Calculations on Ge on Al's site next to Zr on Al's site in wurtzite AlN (P63mc) (charge -1, spin 1/2, about Cs symmetry, nucleus: N with 3 Al at 1.86 to 1.90 Å and 1 Ge at 2.00 Å, 2.95 Å from the atom with the most spin) with hybrid DFT (HSE06) yield a smallest-magnitude principal value of the ¹⁴N hyperfine tensor of 0.12 MHz, a ¹⁴N principal hyperfine coupling constant (middle by magnitude) of 0.87 MHz, a principal ¹⁴N hyperfine coupling constant of largest magnitude of 3.27 MHz and a core polarisation term of the ¹⁴N isotropic HFCC of -0.90 MHz. With hybrid DFT (HSE06), we obtain for the ($\mathrm{Li_{Ga}}$ + $\mathrm{B_{Ga}}$) complex in wurtzite gallium mononitride (P6$_{3}$mc, no. 186) (charge -1, spin 1/2, about C1 symmetry, nucleus: N with 1 B at 1.65 Å and 3 Ga at 2.00 to 2.01 Å, 2.51 Å from the atom with the most spin) a smallest-magnitude principal value of the ¹⁴N hyperfine tensor of 11.7 MHz, a ¹⁴N principal hyperfine coupling constant (middle by magnitude) of 11.7 MHz, a principal ¹⁴N hyperfine coupling constant of largest magnitude of 23.7 MHz and a core polarisation term of the ¹⁴N isotropic HFCC of -3.81 MHz.